{"formula": "CNVZr", "sg": "R3m", "xc": "r²SCAN", "lattice constant a [Å]": 3.117, "lattice constant c [Å]": 15.16, "mass density [g/cm³]": 6.568, "mean distance to the closest neighbouring atom [Å]": 2.161}
{"formula": "SrPtGe2", "sg": "R-3m", "xc": "GGA-PBEsol", "directionally averaged resistivity–mean free path product [10⁻¹⁶ Ω m²]": 17.94, "in-plane ρ_0 × λ (⊥ c) [10⁻¹⁶ Ω m²]": 15.02, "ρλ figure of merit for c-axis transport [10⁻¹⁶ Ω m²]": 29.41, "ν (Hill average)": 0.346, "polycrystalline longitudinal sound velocity [km/s]": 3.629, "isotropic aggregate V_S [km/s]": 1.760}
{"formula": "ScCu2Ga4", "sg": "R-3m", "xc": "GGA-PBEsol", "C33 [GPa]": 143.3, "C44 [GPa]": 35.39, "ν (Hill average)": 0.312, "polycrystalline longitudinal sound velocity [km/s]": 4.777, "isotropic aggregate V_S [km/s]": 2.497, "elastic Debye temperature θ_D [K]": 333.7}
{"formula": "Ba2La2O2S2Se", "sg": "C2/m", "xc": "r2SCAN+D3(BJ)-ATM", "calculated VBM–CBM gap [eV]": 2.63}